Computed values

| Formula | Space group | System | Functional | Remark | Total magnetization of the cell [μ_B] | Maximum site-projected spin moment [μ_B] |
|---|---|---|---|---|---|---|
| Zn13Fe2S6Se9 | P1 | far pair | optB86b-vdW | - | 8 | 3.275 |
| CaPd3S4 | Pm-3n | sulfur-site phosphorus, substitution level 1/16 | SOGGA | doubtful: the moment doesn't fit the electron count, so bands are partly filled on this k-mesh | 0.778 | 0.207 |
| CsK4CuO2Se | P4/mmm | copper-site zinc, substitution level 1/4 | r2SCAN meta-GGA | doubtful: the moment doesn't fit the electron count, so bands are partly filled on this k-mesh | 0.754 | 0.034 |
| PuI3 (plutonium triiodide) | Cmcm | neutral plutonium vacancy defect, 24 atoms per supercell | PBEsol+U+D3(BJ) | - | 23.89 | 4.884 |